DFT results

| Compound | Space group | Case | Theory | Result |
|---|---|---|---|---|
| Mn-Pt-Cu compound MnPtCu2 | No. 139 | - | DFT (PBEsol) | elastic stiffness c12 160.7 GPa; elastic stiffness c13 153.0 GPa; elastic stiffness c33 232.2 GPa; elastic stiffness c44 100.9 GPa; maximum atom-resolved spin moment 3.650 μ_B; Hill-averaged Poisson ratio 0.332 |
| TaNiSi | P-62m | on the lattice of ZrNiSi | optB86b-vdW | DOS within ~0.2 eV of E_F 0.855 states/eV per atom |